First-principles data

pair of neutral Rh and Ba atoms in vacuum, lowest-energy electronic solution found, head-on encounter, energy as ECM; scalar-relativistic CCSD(T) (remark: not checked against measurements); distance of closest approach (at 3 eV) 1.753 Å; distance of closest approach (at 10 eV) 1.625 Å; distance of closest approach (at 30 eV) 1.445 Å; distance of closest approach (at 100 eV) 1.207 Å; distance of closest approach (at 300 eV) 0.978 Å
pair of neutral H and Sc atoms in vacuum, lowest-energy state found, with respect to the isolated atoms; scalar-relativistic CCSD(T) (remark: not checked against measurements); interaction energy (0.25 Å apart) 362.7 eV; interaction energy (0.3 Å apart) 252.5 eV; interaction energy (0.35 Å apart) 179.2 eV; interaction energy (0.4 Å apart) 129.0 eV; interaction energy (0.45 Å apart) 94.05 eV; interaction energy (0.5 Å apart) 69.51 eV
gas-phase reaction HfF4 + H2S → HfF3(SH) + HF; PBE0-D3(BJ) (remark: not checked against measurements); reaction enthalpy at 298 K 82.5 kJ/mol; reaction entropy at 298 K and 1 bar 18 J/(mol K)
O(ads) on the Ir (111) facet, 1.7 O atoms per nm², energetically preferred site; rev-vdW-DF2 (remark: this method missed its lab check on pure metals); adsorption energy (O taken from gaseous H2O minus H2, negative if exothermic) 0.44 eV
aqueous-phase hydrolysis of the Si-O linkage by H₃O⁺ in the Si(OSiH₃)₂(OH)-OSiH₃ cluster representing SiO₂, with 3 extra explicit water molecules and 1 M etchant, via an associative route; r²SCAN-D4/SMD//B3LYP-D4 (remark: this method missed its lab check; probably too high, as the hydronium must stay beside the bond); Gibbs energy barrier at 25 °C (largest rise from the reactants or any minimum reached first) 85.0 kJ/mol; log10 of the Eyring rate per bond in s⁻¹ (25 °C, 1 mol/L of etchant) -2.1
zinc-blende Ge₀.₅Si₀.₅ in F-43m, I_Ge center; r²SCAN with HSE06 band edges (remark: a charge may not be stable); transition level above valence band (+1/0) 0.90 eV; transition level below conduction band (+1/0) 0.19 eV; transition level above valence band (0/-1) 1.05 eV; transition level below conduction band (0/-1) 0.04 eV
In-Ga-Zn oxide (amorphous, 1:1:4 metal atomic ratio), O atom (bonded to 1 Ga and 3 Zn; 3.47 Å from the defect) at interstitial H (charge +1; as a hydroxyl; nearest metals Zn at 2.3 Å, Zn at 2.4 Å, Zn at 2.4 Å, Zn at 2.6 Å and Zn at 2.7 Å); LAK on r²SCAN geometries (remark: such values missed their lab check; a learned potential made the glass; includes a lasting rearrangement of the glass; the sign means little, as η is near 1); quadrupole coupling C_Q of ¹⁷O 1.90 MHz
antipolar orthorhombic (Pbca) Hf0.5Zr0.5O2 with Y on 12.5% of the cation sites and Nb on 12.5% of the cation sites, stress-free, one quasi-random Hf12Zr12Y4Nb4O64 cell; r²SCAN+rVV10; volume per cation site 33.56 Å³
diamond cubic Si in Fd-3m, interstitial As, in its lowest form at each charge; DD-r²SCAN; lowest principal value of the elastic dipole (positive if it expands the crystal) (charge 0) 3.8 eV; middle principal value of the elastic dipole (positive if it expands the crystal) (charge 0) 8.1 eV; highest principal value of the elastic dipole (positive if it expands the crystal) (charge 0) 24.7 eV
IGZO (InGaZnO₄) in P2/m, nearest-neighbor Al_Ga–Al_Zn pair, Ga/Zn row ordering, q = +1; DFT (r2SCAN) (remark: such values missed their lab check); initial-state O 1s binding-energy shift from the perfect crystal (one atom 2.7 Å from the defect's centre) 0.81 eV; initial-state O 1s binding-energy shift from the perfect crystal (one atom 3.3 Å from the defect's centre, the lower in value of 2 sorts there) 0.03 eV; initial-state O 1s binding-energy shift from the perfect crystal (one atom 3.3 Å from the defect's centre, the higher in value of 2 sorts there) 0.57 eV; initial-state O 1s binding-energy shift from the perfect crystal (one atom 3.5 Å from the defect's centre) 0.53 eV; initial-state O 1s binding-energy shift from the perfect crystal (one atom 3.6 Å from the defect's centre) 0.50 eV
amorphous In-Ga-Zn oxide (In:Ga:Zn = 1:3:6), O atom (bonded to 1 Ga and 2 Zn; 2.77 Å from the defect) at interstitial H (charge -1; as H on metal; nearest metals Zn at 1.6 Å, Zn at 1.7 Å, Ga at 2.3 Å, Zn at 2.9 Å and Zn at 3.0 Å); DFT (r2SCAN) (remark: such values missed their lab check; a learned potential made the glass; usually not the lowest form at this charge); quadrupole coupling C_Q of ¹⁷O 4.83 MHz; field-gradient asymmetry η 0.48
N out-diffusion at the Al/Ni-terminated NiAl(110) surface, N areal density 1.4 nm⁻², from the energetically preferred site 2.15–4.3 Å below the surface to that in the top 2.15 Å; rev-vdW-DF2 + harmonic transition-state theory (remark: not checked against measurements); log10 of the rate constant in s⁻¹ (200 °C) 8.3; log10 of the rate constant in s⁻¹ (300 °C) 9.1; log10 of the rate constant in s⁻¹ (400 °C) 9.7
clean (010)-oriented NiSi surface (Pnma convention, b shorter than a and c), C atom (in CH3; bonded to 3 H, and to Si of the surface) of reacted AlMe2Cl (split into CH3AlCl (on Ni and Si) and CH3 (on Si)), adsorbate coverage of 0.89 per nm²; RPBE ΔSCF on r²SCAN+rVV10 geometries (remark: not checked against measurements; the thin slab distorts; the surface is metastable, as it has a lower form; other products may be lower); core-level C 1s binding-energy shift (relative to C bonded to 3 H and Al in gaseous AlMe2Cl, after adding the adsorbate-free surface's work function) -1.77 eV
the gas-phase reaction Co(CO)2(NO)(py) → Co(CO)2(NO) + pyridine, py: pyridine; PBE0-D3(BJ); Co-N distance to the leaving ligand in the reactant 2.048 Å; total Wiberg-Mayer bond order to the leaving ligand 0.23; relaxed force constant of the bond that breaks 109 N/m; Bader charge on the leaving ligand in the reactant 0.09 e; electronic dissociation energy to unrelaxed fragments 124 kJ/mol
α-MoO₃ (010), clean surface, ligand transfer O* + SiF4 → O-SiF3* + F*, which hands F to a top Mo atom (originally bonded to 6 O), simulation cell with a 1.29 nm² cross-section parallel to the surface; HSE06-D3(BJ)//r²SCAN+rVV10 (remark: not checked against measurements; a lower path may exist; the slab may be too thin); activation barrier (from the adsorbed state) 1.41 eV; transition-state energy (relative to the separated reactants) 1.16 eV; reverse barrier 0.40 eV; overall barrier (largest rise from any state to a later one) 1.41 eV
bare amorphous HfO2, reaction Hf* + TiF4(g) → [1 Ti in Hf's place]* + HfF4(g) at a top Hf atom (originally bonded to 5 O), 1.19 nm² cell; HSE06-D3(BJ)//r²SCAN+rVV10 (remark: not checked against measurements; one patch of a glass that a learned potential made); reaction energy of the conversion 0.50 eV
amorphous In-Zn-O with In:Zn = 2:1, O atom (bonded to 2 In and 2 Zn; 3.28 Å from the defect) at interstitial H (charge -1; as H on metal; nearest metals Zn at 1.6 Å, Zn at 1.7 Å, In at 3.0 Å, Zn at 3.3 Å and In at 3.4 Å); DFT (r2SCAN) (remark: such values missed their lab check; a learned potential made the glass; usually not the lowest form at this charge); quadrupole coupling C_Q of ¹⁷O 2.54 MHz; field-gradient asymmetry η 0.13
amorphous In-Ga-Zn oxide (In:Ga:Zn = 2:1:1), In atom (neighbours O at 2.07, 2.09, 2.15, 2.25, 2.40 and 2.47 Å; nearest metal Zn at 3.03 Å; 4.48 Å from the defect) at an O vacancy (charge +1; the missing O was bonded to 3 In and 1 Zn; nearest metals In at 1.4 Å, In at 2.5 Å, In at 2.6 Å, Zn at 2.6 Å and Zn at 3.6 Å); DFT (r2SCAN) (remark: a learned potential made the glass; it may ionize in a larger cell; this form is never the stable one in HSE06); net s spin on the atom (in its PAW sphere) 0.006 electrons; net p spin on the atom (in its PAW sphere) 0.003 electrons; net d spin on the atom (in its PAW sphere) 0.001 electrons
Mo(110) surface with a 1/2 ML (2×1) oxygen overlayer in threefold sites, C atom (bonded to 2 C and S) of intact adsorbed PhSH, adsorbate coverage of 0.89 per nm²; PBEsol ΔSCF on r²SCAN+rVV10 geometries (remark: not checked against measurements); core-level C 1s binding-energy shift (relative to C bonded to 2 C and S in gaseous PhSH, after adding the adsorbate-free surface's work function) -0.97 eV
reaction Rh(acac)3* + O* → Rh(acac)2* + CH3C(O)2CHC(CH3)O* on Rh(111), acac: acetylacetonate; optB88-vdW//rev-vdW-DF2 (remark: this method puts whole depositions too far uphill); reaction energy (each species adsorbed separately) -0.26 eV
amorphous Si₃N₄ surface with 4.3 NH₂ nm⁻² and 4.3 NH nm⁻², inhibitor layer of benzoic acid (bound by PhCOOH + NH2* → C7H5O2* + NH3), cell footprint 1.16 nm²; ωB97M-V//r²SCAN+rVV10 (remark: r2SCAN+rVV10 missed its lab check on layers' densities and losses; one patch of a glass that a learned potential made; the slab has a lower form); saturation coverage (until sites run out or further molecules gain over 0.6 eV less than the first) 4.3 molecules per nm²
the gas-phase ligand exchange GeCl4 + Al(N(CH3)2)3 → GeCl3N(CH3)2 + Al(N(CH3)2)2Cl; PW6B95-D3(BJ)//ωB97X-D3(BJ) (remark: not checked against measurements); reaction enthalpy at 298 K -49.3 kJ/mol
reaction [Pt(OH)₄(H₂O)₂](aq) ⇌ [Pt(OH)₅(H₂O)]⁻(aq) + H⁺(aq); ωB97M-V/C-PCM//B3LYP-D4 with no outer waters and a literature proton hydration energy (remark: the same calculation in ωB97M-V/SMD missed its lab check); pKa at 25 °C 4.5
B- and P-doped silica glass with B:P:Si = 3:2:14 (simulated as Si₂₈B₆P₄O₇₅), one HCl molecule; transition-state theory on r²SCAN+rVV10 (remark: not checked against measurements; the glass is a bond-switching model; for the intact gas, which may also react with the glass; uncertain by an order of magnitude or more; a real film may be far more permeable; in some cells the gas reacts beyond the saddle, or the top is approximate, as no saddle converged); log10 of the permeability in mol/(m s Pa) (dilute gas, 200 °C, median over 5 cells) -26.1; log10 of the permeability in mol/(m s Pa) (dilute gas, 400 °C, median over 5 cells) -22.9; log10 of the permeability in mol/(m s Pa) (dilute gas, 900 °C, median over 5 cells) -19.6
4H-SiC in P63mc, N on C's site, 4H polytype, hexagonal (h) C site, charge +1, no free-carrier scattering, 1e20 defects/cm³, averaged over directions; HSE06 (partly with r²SCAN force constants) + T-matrix and Boltzmann transport (remark: the same calculation in r2SCAN missed its lab check on dopants that give free carriers; the defect's scattering is probably a little low); lattice thermal conductivity at 300 K (free paths limited by boundaries to 20 nm) 32.3 W/(m K); lattice thermal conductivity at 300 K (free paths limited by boundaries to 100 nm) 94.4 W/(m K); lattice thermal conductivity at 300 K (free paths limited by boundaries to 1000 nm) 240 W/(m K)
breaking of the Ge-Si bond in a cluster model of SiGe, GeH(GeH₃)₂-SiH₃, on reaction with HF₂⁻ in the aqueous phase, microsolvated by 3 additional H2O, c(etchant) = 1 mol/L, direct path without an adduct; LC-ωPBE-D3(BJ)/SMD//B3LYP-D4 (remark: this method missed its lab check; ωB97M-V's barriers for Ge and SiGe are far above those from measured etch rates); Gibbs energy barrier at 25 °C (largest rise from the reactants or any minimum reached first) 194.8 kJ/mol; log10 of the Eyring rate per bond in s⁻¹ (25 °C, 1 mol/L of etchant) -21.3
α-cristobalite SiO₂(101) with a single-silanol density of 4.9 × 10^14 cm⁻², etch step (*O)3Si(CH3) + O(g) → (*O)3Si(CH2•) + OH(g) (O• taking H), simulation cell with a 1.63 nm² cross-section parallel to the surface; transition-state theory on RPBE//r²SCAN+rVV10 (remark: r2SCAN+rVV10 missed its lab check on barriers; semilocal DFT tends to lower or remove radicals' barriers); log10 of the rate of crossing the barrier in s⁻¹ (from the gas at 1 Torr, per free site, 250 °C) 5.0; log10 of the rate of crossing the barrier in s⁻¹ (from the gas at 1 Torr, per free site, 600 °C) 4.7
a free-standing (101) film of 6 cation layers cut from tetragonal (P42/nmc) Hf0.5Zr0.5O2, indexed on a 3.6 × 3.6 × 5.2 Å cell, Hf and Zr in alternate planes, with 2 H2O taken up on each face per 45 Å² cell; LDA on r²SCAN+rVV10 geometries (remark: not checked against measurements); energy relative to the bulk monoclinic (P21/c) phase and free H2O at 0 K 154.2 meV per cation; energy of the crystal that it was cut from relative to the bulk monoclinic (P21/c) phase 84.7 meV per cation
the aqueous cleavage of the Si-H bond of Si(OH)3-H by OH⁻, 3 further explicit waters, etchant at 1 mol/L, an alternative to the lowest path found, associative path; DLPNO-CCSD(T)/CBS//B3LYP-D4 plus ωB97M-V/SMD solvation (remark: this method missed its lab check); Gibbs energy barrier at 25 °C (largest rise from the reactants or any minimum reached first) 56.9 kJ/mol
argutite (germanium dioxide), Y_Ge center, charge state -1, free-carrier scattering neglected, defect concentration 1 × 10²⁰ cm⁻³, directionally averaged; HSE06 (partly with r²SCAN force constants) + T-matrix and Boltzmann transport (remark: the same calculation in r2SCAN missed its lab check on dopants that give free carriers); lattice thermal conductivity at 300 K (with only the defect's mass change) 51.8 W/(m K)
gaseous AsI2, name: arsenic diiodide; B2GP-PLYP-D3(BJ)//ωB97X-D3(BJ) (remark: not checked against measurements; probably a little low, as the bonds to iodine come out too short); vertical electron affinity 1.82 eV
amorphous In-Ga-O with In:Ga = 1:2, O atom (bonded to 3 Ga; 3.58 Å from the defect) at an O vacancy (charge 0; the missing O was bonded to 4 Ga; nearest metals Ga at 1.8 Å, Ga at 2.1 Å, Ga at 2.3 Å, Ga at 2.3 Å and Ga at 3.2 Å); DFT (r2SCAN) (remark: not checked against measurements; a learned potential made the glass; with the core hole its sign may differ); initial-state O 1s binding-energy shift (relative to its element's mean in the defect-free film) 0.58 eV; initial-state O 1s binding-energy shift (relative to the same atom without the defect) 0.09 eV